Simulation summary

NaPbSeF (P4/nmm) by PET-MAD-S 1.6 (machine-learned potential) -> formation energy -1.5 eV per atom
UAu₂Ge₂ (I4/mmm) by DFT (PBEsol) (remark: not the ground state) -> volume 19 Å³ per atom
CaPb₃ (Pm3̄m), (001) plane strained biaxially by -2% by DFT (PBEsol) (remark: without LO-TO splitting) -> highest zone-center phonon 161 cm⁻¹
FeCo2PtN (P4/mmm), +2% biaxial strain in the (001) plane, other dimensions held by HSE06 hybrid DFT -> density of states within about 0.2 eV of the Fermi level 0.194 states/eV per atom, spin polarisation near the Fermi level -54.02 %, largest spin moment on one atom 3.298 μB
wurtzite CdS (P6₃mc), uniaxial strain ∥ [11̄00]: -0.5% by rSCAN -> calculated band gap 1.4 eV; vs experiment: unstrained CdS (wurtzite, P63mc): band gap 2.42 eV (at Γ)
Fe₂InSi (P4/mmm) by DFT (PBEsol) -> volume 13 Å³ per atom
Ca₂Co₂SiN (Immm) by r2SCAN meta-GGA -> density of states within about 0.2 eV of the Fermi level 0.489 states/eV per atom
Al₆GaP₄As₃ (R3m), (0001) plane strained biaxially by +0.8% by PET-MAD-S 1.6 (machine-learned potential) -> volume 22 Å³ per atom